First-principles data

r²SCAN gives Cd7ZnSeTe7 in R3m (+2% biaxial strain in the (0001) plane, other dimensions held) a mean NN distance of 2.803 Å, a shortest Zn nearest-neighbour distance of 2.670 Å and a distance from Zn to its farthest first-shell neighbor of 2.790 Å. HSE12s gives hcp aluminum a density of states within about 0.2 eV of the Fermi energy of 0.362 states/eV per atom and an average Fermi velocity of 16.67 10⁵ m/s. r²SCAN gives the indium palladium boride In2Pd6B in Fm-3m an atomic volume of 15 A^3/atom. r2SCAN+D3(BJ) gives C11H17NO3 in P1 (+0.75% uniaxial strain along [001]) (remark: doubtful) a conduction-band effective mass of 4.85 m₀. GFN1-xTB (tight binding) predicts that Ge7C in Pmm2 (+3% biaxial strain in the (010) plane) has a density of states within about 0.2 eV of the Fermi energy of 0.082 states/eV per atom, an elastic strain energy of 15.19 meV/atom and an average in-plane normal stress (+ tensile, − compressive) of 3.613 GPa. GGA-PBEsol gives the Nb-Ni-Al compound NbNi2Al3 in P4/mmm (remark: without LO-TO splitting) a highest Γ-point phonon frequency of 362 1/cm. r²SCAN gives the Fe-Ti-Ga compound FeTi2Ga2 in P4/mbm (+3% biaxial strain in the (001) plane) a total magnetic moment per atom of 0.3 μB/atom. r²SCAN predicts that the lanthanum indium oxide La4In2O in I4/mmm has a bulk elastic modulus of 56 GPa. DFT-LDA gives TaSiCSn in Pmm2 (remark: doubtful) a density of states within about 0.2 eV of the Fermi energy of 0.651 states/eV per atom. PET-OMat-S (machine-learned potential) gives the barium lanthanum selenide BaLa2Se3 in P-3m1 (remark: without LO-TO splitting) a highest Γ-point phonon frequency of 170 1/cm. PET-OMat-S (machine-learned potential) gives Sc3Ru2Zn4 in C2/m a lowest optical phonon frequency at Γ (imaginary shown as negative) of 78.02 1/cm. SCAN+rVV10 predicts that gamma-TiAl in P4/mmm has a density of states within about 0.2 eV of the Fermi energy of 0.760 states/eV per atom and an average Fermi velocity of 4.166 10⁵ m/s.